First-principles data

monoclinic HfNb₂Ti₃C₆ in C2/m / OFR2 / density of states within about 0.4 eV of the Fermi level: 0.274 states/eV per atom
tetragonal PdNi₅Se₈ in I-4m2, Pd(Ni)× (6-fold site), 28-atom cell / HSE12 / density of states within about 0.4 eV of the Fermi level: 0.363 states/eV per atom
tetragonal ZrPd₉Sb₂ in P4/mmm / rVV10 / density of states within about 0.4 eV of the Fermi level: 0.473 states/eV per atom
Nb3CN2 in Cmc21, neutral N-on-C antisite, 24-atom cell / PBEsol / density of states within about 0.4 eV of the Fermi level: 0.321 states/eV per atom
Sc4SiTe3 in I4/mmm, Se substituting for Te (site 1 of 2), 1 in 15 / r2SCAN / density of states within about 0.4 eV of the Fermi level: 0.453 states/eV per atom
Sc3Zr3MnAs2 in P31m / BEEF-vdW / density of states within about 0.4 eV of the Fermi level: 1.159 states/eV per atom
rhombohedral IrNiGe₂Si₂ in R-3m / PBEsol / density of states within about 0.4 eV of the Fermi level: 0.320 states/eV per atom
monoclinic NbWS₃Te in Pm / HSE06+D3(BJ) / density of states within about 0.4 eV of the Fermi level: 0.297 states/eV per atom
orthorhombic AuAg₂ in Immm, Cd(Au), 1 in 9 / r²SCAN-L / density of states within about 0.4 eV of the Fermi level: 0.297 states/eV per atom
hexagonal BaPt₂Au₃ in P6/mmm, V(Pt)×, 36-atom cell / rMS-RPBEl / density of states within about 0.4 eV of the Fermi level: 0.421 states/eV per atom
tetragonal MnFe₃Si₈ in P4/mmm, As(Si) (site 1 of 4), 12.5% As / LDA+SOC / density of states within about 0.4 eV of the Fermi level: 0.465 states/eV per atom / net spin moment of the cell: 0.289 μB / largest spin moment on one atom: 0.273 μB / largest orbital moment on one atom, in size: 0.001 μB
trigonal Ti₃Ta₃C₄Si₂ in P-3m1 / r²SCAN+SOC / density of states within about 0.4 eV of the Fermi level: 0.328 states/eV per atom
tetragonal Ti₂In in I4/mmm, Pb(In), 1 in 9 / PBEsol / density of states within about 0.4 eV of the Fermi level: 1.011 states/eV per atom
Hf3ZrSb2As2 in P3m1, neutral Sb vacancy (next to 6 Hf), 32-atom cell / N12 / density of states within about 0.4 eV of the Fermi level: 0.396 states/eV per atom
Nb2NiSi2 in Immm, neutral Ni-on-Nb antisite, 35-atom cell / LDA / density of states within about 0.4 eV of the Fermi level: 0.436 states/eV per atom
rhombohedral TiCuAl₅ in R3m, Sn(Al) (site 4 of 5), 1 in 20 / HSE06 / density of states within about 0.4 eV of the Fermi level: 0.480 states/eV per atom
orthorhombic Ca₂Ni₄InSb₃ in C222 / r²SCAN-L / density of states within about 0.4 eV of the Fermi level: 0.558 states/eV per atom
orthorhombic HfNb₃C₄ in Cmmm, Ti(Nb) (site 1 of 2), 1 in 12 / PBEsol / density of states within about 0.4 eV of the Fermi level: 0.326 states/eV per atom
rhombohedral Ni₂CuAl₄ in R3m / TM / density of states within about 0.4 eV of the Fermi level: 0.483 states/eV per atom
tetragonal Zr₂Si (dizirconium silicide) in I4/mcm, Na(Si), 6.25% Na / HSE06 / density of states within about 0.4 eV of the Fermi level: 0.402 states/eV per atom
Ti₂GaN MAX phase, Fe(Ga), 1 in 8 / PBEsol / density of states within about 0.4 eV of the Fermi level: 0.465 states/eV per atom / spin polarisation near the Fermi level: -4.58 % / largest spin moment on one atom: 2.209 μB
BaCa3Al8 in Cm, neutral Ca interstitial, 36-atom cell / HISS / density of states within about 0.4 eV of the Fermi level: 0.393 states/eV per atom
hexagonal Ca₂RhAl₃ in P6₃/mmc, V(Ca)×, 36-atom cell / r2SCAN / density of states within about 0.4 eV of the Fermi level: 0.491 states/eV per atom
trigonal TiWN₂ in P3m1, V(Ti)× (site 2 of 2), 32-atom cell / HSE06 / density of states within about 0.4 eV of the Fermi level: 0.344 states/eV per atom